Calculated properties

| crystal | space group | case | method | remark | result |
|---|---|---|---|---|---|
| InGa3Al2N6 | P3m1, #156 | substitutional germanium on the nitrogen site (site 3 of 6), sublattice concentration 1/18 | PBE | doubtful: the moment doesn't fit the electron count, so bands are partly filled on this k-mesh | cell spin magnetic moment 0.626 Bohr magnetons; highest spin magnetic moment among all atomic sites 0.132 Bohr magnetons |
| Al2AsPO8 | I-4, #82 | neutral vacancy on the aluminum sublattice, 24 atoms/cell | AM05 | - | cell spin magnetic moment 3 Bohr magnetons; highest spin magnetic moment among all atomic sites 0.723 Bohr magnetons |
| ordered Ge1.5Si1.5N4 | R3, #146 | substitutional carbon on the nitrogen site (next to 3 Ge), sublattice concentration 1/16 | PBE | - | cell spin magnetic moment 1 Bohr magnetons; highest spin magnetic moment among all atomic sites 0.242 Bohr magnetons |
| Na2SrCdSb2 | Pmc21, #26 | neutral vacancy on the antimony sublattice (next to 2 Cd, 6 Na and 1 Sr), 24 atoms/cell | r2SCAN | doubtful | cell spin magnetic moment 0.333 Bohr magnetons; highest spin magnetic moment among all atomic sites 0.029 Bohr magnetons |
| ordered In0.5Ga0.5Se | - | substitutional zinc on the indium site in a sheet, sublattice concentration 1/9 | HSE06 | doubtful | cell spin magnetic moment 1 Bohr magnetons |
| InGa3Se3S | P3m1 | neutral Ga vacancy (next to 1 Ga and 3 Se), 32-atom cell | r²SCAN+D3(BJ) | doubtful | cell spin magnetic moment 0.333 Bohr magnetons; highest spin magnetic moment among all atomic sites 0.048 Bohr magnetons |
| antifluorite Li2Se | Fm-3m | As substituting for Se, 1 in 16 | MS2 | - | cell spin magnetic moment 1 Bohr magnetons; highest spin magnetic moment among all atomic sites 0.227 Bohr magnetons |
| ordered KCl0.6Br0.4 | C2/m, #12 | substitutional sulfur on the chlorine site (site 2 of 2), dopant: S, 16.7% | PBE | - | cell spin magnetic moment 1 Bohr magnetons |